Computed values

At the r2SCAN+rVV10 level, C32H28Co3N6O10 (space group P-1) shows a shortest Co–O distance of 1.88 angstrom.
According to DFT-r2SCAN, Ca₂Ag₂Al (space group Immm) has an elastic constant C44 of 22.0 GPa, an elastic constant C55 of 17.8 GPa and an elastic constant C66 of 44.6 GPa.
According to DFT-r2SCAN, YVGe₃ (space group P6₃/mmc) has a plasma energy of 0.90 eV, an rms electron group velocity at E_F of 1.94 ×10⁵ m/s, a ρ_0λ product of 134 ×10⁻¹⁶ Ω m², a minimum plasma frequency of 0.62 eV, a max. plasma freq. of 1.00 eV and a best-axis ρλ of 113 ×10⁻¹⁶ Ω m².
According to DFT-r2SCAN, Nb4AuGaC2 (space group P-6m2) has an average Bader volume per Nb atom of 13.3 Å^3, an average Bader volume per Au atom of 22.6 Å^3, an average Bader volume per Ga atom of 19.6 Å^3 and an average Bader volume per C atom of 11.2 Å^3.
According to DFT-r2SCAN, LiPd₂Tl (space group I4/mmm) has an interband part of Im ε(ω) at a photon energy of 3 eV of 8.8 and an interband part of Im ε(ω) at a photon energy of 5 eV of 5.7.
At the DFT-r2SCAN level, Y₃RhIr₂ZnSn₂ (space group Amm2) shows an interband part of Im ε(ω) at a photon energy of 3 eV of 15 and an interband part of Im ε(ω) at a photon energy of 5 eV of 8.9.
According to DFT-r2SCAN, Tl₂CaIrO₆ (space group P2₁/c) has a Tl 6s partial density of states at the Fermi level per eV per Tl atom of 0.077, a Tl 6p partial density of states at the Fermi level per eV per Tl atom of 0.042, a Ca 3d partial density of states at the Fermi level per eV per Ca atom of 0.019, an Ir 5d partial density of states at the Fermi level per eV per Ir atom of 0.88 and an O 2p partial density of states at the Fermi level per eV per O atom of 0.12.
According to r2SCAN+rVV10, KAgYBr5 (space group C2/c) has a density of states effective mass for electrons of 0.75 m_e, an effective density of states in the conduction band at 300 K of 1.6e+19 cm^-3, an energy separation between the two lowest conduction bands of 0.25 eV, a hole eff. mass of 3.2 m_e, a hole DOS effective mass of 2.7 m_e and a VB effective density of states at 300 K of 1.1e+20 cm^-3.
At the DFT-r2SCAN level, Pt₅ZnAs (space group P4/mmm) shows an avg. Im ε_inter for λ from 800 to 2500 nm of 38.
According to DFT-r2SCAN, Mg₃AuGa (space group C2/m) has a spectral width of the hyperbolic regime of 0.00 eV and an avg. Im ε_inter for λ from 800 to 2500 nm of 51.
According to DFT-r2SCAN, Mg₈Zr (space group I4/mmm) has an unscreened intraband plasma energy of 3.78 eV, a lowest bare plasma energy over all polarisations of 3.14 eV, a lowest volume plasmon energy E_p of 11.85 eV, a −ε_1/ε_2 at 633 nm of 0.54, a solar energy absorption of an opaque layer of 27 % and a daylight transmission at 10 nm thickness of 14 %.
According to r2SCAN+U, MnP4O11 (space group P21/c) has an energy above hull (E_hull) of 0.0 meV per atom and a density of 2.63 g cm⁻³.
At the DFT-r2SCAN level, BaNi4In6 (space group I-42m) shows a B_0 of 82 GPa.
According to DFT-r2SCAN, Y3Ga4Al7 (space group C2/m) has a plasma energy of 3.69 eV, an rms electron group velocity at E_F of 5.76 ×10⁵ m/s, a ρ_0λ product of 22.7 ×10⁻¹⁶ Ω m², a minimum plasma frequency of 3.37 eV, a max. plasma freq. of 4.00 eV and a best-axis ρλ of 20.1 ×10⁻¹⁶ Ω m².
According to DFT-r2SCAN, BaY₂MnS₅ (space group I4/mcm) has an enthalpy of formation of -2.1 eV atom⁻¹.
According to r2SCAN shifted to the HSE06 gap, CaAg₂SiF₈ (space group P2/m) has a zero-frequency electronic refractive index of 1.50, a high-frequency relative permittivity of 2.25, a refractive index n (λ = 589 nm) of 1.51, a double refraction at long wavelengths of 0.036, a birefringence at 589 nm of 0.039 and a constringence of 65.